DFT results

Ge2BiSbTe5 (R3m) | r2SCAN+rVV10 (remark: doubtful: the gap is so narrow that the bands may be inverted) | hole mass (harmonic mean over directions): 0.543 m_e
LuTaO4 (lutetium tantalum oxide) (Pmn21, No. 31), same cell size and shape as ScTaO4 | GGA-PBE (remark: doubtful) | hole mass (harmonic mean over directions): 4.750 m_e
Al4PAs3 (P3m1) | r2SCAN meta-GGA | hole mass (harmonic mean over directions): 0.338 m_e
ordered Ge0.5Si0.5O2 (Imm2, No. 44), pressure: 7.5 GPa | GLLB-SC (remark: doubtful) | hole mass (harmonic mean over directions): 2.481 m_e
BiNbO4 (bismuth niobium oxide) (P-4m2, No. 115) | GGA-PBEsol | hole mass (harmonic mean over directions): 0.669 m_e
HfSnCl8 (hafnium tin chloride) (P2, No. 3), -4.5% strain applied along the [100] axis | GGA-PBE (remark: doubtful) | hole mass (harmonic mean over directions): 2.035 m_e
MgZnSe2 (R-3m), -1% uniaxial strain along [0001] | GGA-PBEsol (remark: doubtful: the gap is so narrow that the bands may be inverted) | hole mass (harmonic mean over directions): 0.542 m_e
kappa-Al2O3, +1% biaxial strain parallel to (001) | r2SCAN+D3(BJ)-ATM | hole mass (harmonic mean over directions): 2.590 m_e | energy relative to the unstrained cell: 2.595 meV/atom | mean in-plane stress, positive in tension: 4.613 GPa
CdSnO2 (cadmium tin oxide) (P21/m, No. 11) | r2SCAN meta-GGA | hole mass (harmonic mean over directions): 0.868 m_e
AgGaSeTe (Cc, No. 9) | GGA-PBEsol (remark: doubtful: the gap is so narrow that the bands may be inverted) | hole mass (harmonic mean over directions): 0.073 m_e
Al3SbAs2 (P3m1, No. 156), -4.5% (0001) biaxial strain, out-of-plane dimension fixed | GGA-PBE (remark: doubtful: the gap is so narrow that the bands may be inverted) | hole mass (harmonic mean over directions): 0.249 m_e
rocksalt AlN, pressure: 3 GPa | GGA-PBEsol | hole mass (harmonic mean over directions): 0.583 m_e
In3GaSe3S (P3m1, No. 156), -1.5% biaxial strain parallel to (0001) | PBE+D3(BJ) | hole mass (harmonic mean over directions): 0.235 m_e | energy relative to the unstrained cell: 3.744 meV/atom | mean in-plane stress, positive in tension: -1.368 GPa
CaBe2N2 (calcium beryllium nitride) (P-3m1, No. 164) | WC | hole mass (harmonic mean over directions): 0.563 m_e
K5Cl4I (R-3m) | GGA-PBEsol | hole mass (harmonic mean over directions): 1.161 m_e | shear modulus (Hill average): 9.14 GPa | Young's modulus (Hill average): 23.24 GPa | elastic constant C11: 28.56 GPa | elastic constant C12: 9.47 GPa
KNaMgF4 (I4mm), -3.6% biaxial strain in the (001) plane | mBJ (remark: doubtful) | hole mass (harmonic mean over directions): 6.512 m_e
LaHfNO2 (Pmma, No. 51) | mBJ | hole mass (harmonic mean over directions): 0.822 m_e
Pb3SeO6 (P21/m, No. 11) | DFT-LDA (remark: doubtful) | hole mass (harmonic mean over directions): 2.977 m_e
InGaO3 (indium gallium oxide) (R-3, No. 148), strained +1.12% in shear between [1-100] and [11-20] | GGA-PBE (remark: doubtful) | hole mass (harmonic mean over directions): 1.710 m_e
ScBi2FeO6 (scandium bismuth iron oxide) (R3, No. 146), +2% (0001) biaxial strain, out-of-plane dimension fixed | GGA-PBEsol (remark: not the ground state; doubtful) | hole mass (harmonic mean over directions): 2.963 m_e
PdPtTe4O10 (P-1, No. 2) | DFT-LDA (remark: doubtful: the gap is so narrow that the bands may be inverted) | hole mass (harmonic mean over directions): 2.395 m_e
BiIn3O6 (bismuth indium oxide) (R3, No. 146), +2% biaxial strain parallel to (0001) | GGA-PBEsol | hole mass (harmonic mean over directions): 2.281 m_e | energy relative to the unstrained cell: 8.624 meV/atom | mean in-plane stress, positive in tension: 5.239 GPa
BaSrZr2O6 (barium strontium zirconium oxide) (P4/mmm, No. 123) | GGA-PBE (remark: doubtful) | hole mass (harmonic mean over directions): 1.225 m_e
Ti3N2O3 (Cm, No. 8) | GGA-PBE (remark: doubtful) | hole mass (harmonic mean over directions): 1.025 m_e
WMoSe2Te2 (P-6m2, No. 187) | rev-vdW-DF2 (remark: doubtful) | hole mass (harmonic mean over directions): 0.896 m_e
KAg2NbS4 (potassium silver niobium sulfide) (I-42m, No. 121) | GGA-PBE (remark: doubtful) | hole mass (harmonic mean over directions): 0.557 m_e
InGaSSe (P3m1, No. 156) | DFT-LDA | hole mass (harmonic mean over directions): 0.172 m_e
monoclinic Li2TiO3, +1% biaxial strain parallel to (100) | GGA-PBE | hole mass (harmonic mean over directions): 1.219 m_e | energy relative to the unstrained cell: 0.875 meV/atom | mean in-plane stress, positive in tension: 1.777 GPa
SnSi4C5 (P3m1) | GGA-PBEsol | hole mass (harmonic mean over directions): 0.591 m_e
AgLiTa2O6 (Cmmm), on the lattice of NaLiTa2O6 | GGA-PBEsol | hole mass (harmonic mean over directions): 0.820 m_e
ordered Hf0.5Zr0.5O2 (Pc, No. 7), +0.75% strain applied along the [001] axis | GGA-PBEsol (remark: doubtful) | hole mass (harmonic mean over directions): 2.507 m_e
ordered Ga0.4Al0.6Sb (Cm, No. 8), -1.5% biaxial strain parallel to (001) | GLLB-SC | hole mass (harmonic mean over directions): 0.146 m_e